formula; symmetry; system; method; remark; distance from the Cd atom to its nearest neighbour, Te (charge +1) [Å]; displacement of the Cd atom from the lattice site (charge +1) [Å]; distance from the Cd atom to its nearest neighbour, Te (charge 0) [Å]; displacement of the Cd atom from the lattice site (charge 0) [Å]; distance from the Cd atom to its nearest neighbour, Te (charge -1) [Å]; displacement of the Cd atom from the lattice site (charge -1) [Å]
2H-MoTe2; P63/mmc; Cd on Mo's site; r²SCAN+rVV10; this charge state isn't settled; 2.83; 0.46; 2.85; 0.32; 2.84; 0.21